When Al5 Sc2 Zn1 in Pbam is calculated with r2SCAN meta-GGA, the imaginary part of the interband dielectric function at 3 eV is 16 and the imaginary part of the interband dielectric function at 5 eV is 12.

When Ni1 Si2 Zr2 in C2/m is calculated with r2SCAN meta-GGA, the imaginary part of the interband dielectric function at 3 eV is 14 and the imaginary part of the interband dielectric function at 5 eV is 11.